DFT results

| compound | space group | case | theory | remark | result |
|---|---|---|---|---|---|
| Bi5SbSeTe8 | - | free-standing 2D crystal, +1.5% uniaxial strain along the shortest lattice vector | PBE0@PBE | - | ionization energy 5.8 eV |
| La2RuAlO6 (lanthanum ruthenium aluminum oxide) | P4/mmm, #123 | P = 8 GPa | DFT-PBEsol | - | lattice constant a 3.809 Å; lattice constant c 7.600 Å; density 7.557 g/cm³; mean distance to the nearest neighbour 2.033 Å; shortest distance from Ru to its first shell of neighbours 1.905 Å; longest distance from Ru to its first shell of neighbours 1.982 Å |
| Ti-Mn-Sn compound Ti3Mn3Sn2 | P-6m2, #187 | - | DFT-PBE | doubtful | formation energy -0.1 eV/atom |
| K2LaNdO4 (potassium lanthanum neodymium oxide) | I-4m2, #119 | - | DFT-PBEsol | - | volume 17 Å³/atom |